According to revPBE, rock-salt zirconium nitride has an orientation-averaged shear modulus G of 144 GPa, a Young's modulus of a randomly oriented polycrystal of 360 GPa, a Poisson's ratio of a randomly oriented polycrystal of 0.252, an elastic stiffness constant C11 of 507 GPa, an elastic stiffness constant C12 of 109 GPa and an elastic stiffness constant C13 of 109 GPa. Experiment gives it a shear modulus of 157 GPa (cubic rocksalt), a Young's modulus of 510 GPa (fcc), a Poisson's ratio of 0.25, a C11 of 471 GPa (rock salt) and a C12 of 88 GPa (rock salt).